{"formula": "β-Al2TiO5", "sg": "Cmcm", "xc": "r2SCAN", "optical dielectric constant calculated with r2SCAN": 3.83}
{"formula": "wadeite-type Rb₂TiSi₃O₉", "xc": "r2SCAN", "optical dielectric constant calculated with r2SCAN": 3.05}
{"formula": "BeB₂O₄", "sg": "R3̄, no. 148", "xc": "r2SCAN", "optical dielectric constant calculated with r2SCAN": 2.91}
{"formula": "Nb₂Mo₂O₁₁", "sg": "Imm2, no. 44", "xc": "r2SCAN", "optical dielectric constant calculated with r2SCAN": 4.90}
{"formula": "Zn₂Al₃Sb₃Te₂", "sg": "C2, no. 5", "xc": "r2SCAN", "optical dielectric constant calculated with r2SCAN": 9.44}
{"formula": "HgCd3Te4", "sg": "P-43m", "xc": "r2SCAN", "optical dielectric constant calculated with r2SCAN": 8.77}
{"formula": "BaAg₂SiS₄", "sg": "I222, no. 23", "xc": "r2SCAN", "optical dielectric constant calculated with r2SCAN": 5.74}
{"formula": "ZnBeS₂", "sg": "Pna2₁, no. 33", "xc": "r2SCAN", "optical dielectric constant calculated with r2SCAN": 5.22}
{"formula": "CuInTe₂", "sg": "P2₁2₁2₁, no. 19", "xc": "r2SCAN", "optical dielectric constant calculated with r2SCAN": 11.96, "measured": "CuInTe2 (I-42d): electronic permittivity 9.3"}
{"formula": "Cs2Ca2SbAs", "sg": "Pmma", "xc": "r2SCAN", "optical dielectric constant calculated with r2SCAN": 5.52}
{"formula": "ordered Cd₀.₂₅Zn₀.₇₅O", "sg": "Pmn2₁, no. 31", "xc": "r2SCAN", "optical dielectric constant calculated with r2SCAN": 4.97}
{"formula": "Mg4ZnO5", "sg": "C2/m", "xc": "r2SCAN", "optical dielectric constant calculated with r2SCAN": 3.28}
{"formula": "NaLaTi₂O₆", "sg": "R3, no. 146", "xc": "r2SCAN", "optical dielectric constant calculated with r2SCAN": 5.68}
{"formula": "RbBaZrNbO₆", "sg": "R3̄m, no. 166", "xc": "r2SCAN", "optical dielectric constant calculated with r2SCAN": 4.89}
{"formula": "LuCuSe₂", "sg": "P6₃mc, no. 186", "xc": "r2SCAN", "optical dielectric constant calculated with r2SCAN": 8.47}
{"formula": "Cs₂Cd₃S₄", "sg": "Ibam, no. 72", "xc": "r2SCAN", "optical dielectric constant calculated with r2SCAN": 4.46}
{"formula": "β-MgSO₄", "xc": "r2SCAN", "optical dielectric constant calculated with r2SCAN": 2.47}
{"formula": "Al₃TaN₄", "sg": "P6₃/mmc, no. 194", "xc": "r2SCAN", "optical dielectric constant calculated with r2SCAN": 7.56}
{"formula": "ordered BaZr₀.₅Ti₀.₅S₃", "sg": "Cm, no. 8", "xc": "r2SCAN", "optical dielectric constant calculated with r2SCAN": 8.36}
{"formula": "CaLu₂ZrSeS₅", "sg": "P1, no. 1", "xc": "r2SCAN", "optical dielectric constant calculated with r2SCAN": 5.90}
{"formula": "cubic perovskite BaSnO₃", "xc": "r2SCAN", "optical dielectric constant calculated with r2SCAN": 4.35, "measured": "electronic permittivity 3.39 (cubic perovskite, single crystal, melt-grown, ellipsometry)"}
{"formula": "Si₇C₇H₉", "sg": "Cm, no. 8", "xc": "r2SCAN", "optical dielectric constant calculated with r2SCAN": 3.74}
{"formula": "ZnAl₂SiN₄", "sg": "Pmc2₁, no. 26", "xc": "r2SCAN", "optical dielectric constant calculated with r2SCAN": 4.54}
{"formula": "orthorhombic ZnSiN2", "sg": "Pna21", "xc": "r2SCAN", "optical dielectric constant calculated with r2SCAN": 4.79}
{"formula": "SrInGe₄N₇", "sg": "P6₃mc, no. 186", "xc": "r2SCAN", "optical dielectric constant calculated with r2SCAN": 5.44}
{"formula": "Ti₂GeO₆", "sg": "Pbcn, no. 60", "xc": "r2SCAN", "optical dielectric constant calculated with r2SCAN": 5.91}
{"formula": "Mg2TaN3", "sg": "Fddd", "xc": "r2SCAN", "optical dielectric constant calculated with r2SCAN": 7.35}
{"formula": "ordered In₀.₇₅Al₀.₂₅Sb₀.₅As₀.₅", "sg": "C2, no. 5", "xc": "r2SCAN", "optical dielectric constant calculated with r2SCAN": 12.40}
{"formula": "LiIn5Se8", "sg": "F-43m", "xc": "r2SCAN", "optical dielectric constant calculated with r2SCAN": 8.05}
{"formula": "thortveitite-type In₂Si₂O₇", "xc": "r2SCAN", "optical dielectric constant calculated with r2SCAN": 3.22}
{"formula": "MgAl₂C₂", "sg": "P6₃mc, no. 186", "xc": "r2SCAN", "optical dielectric constant calculated with r2SCAN": 7.31}
{"formula": "C", "sg": "Immm, no. 71", "xc": "r2SCAN", "optical dielectric constant calculated with r2SCAN": 5.26, "measured": "C (diamond, Fd-3m): electronic permittivity 5.7"}